DFT results

[GGA-PBEsol] delta′-NNb (112̄0), 9.0 Å thick (remark: doubtful: it includes the strain energy of another functional's geometry): surface energy = 2.84 J/m²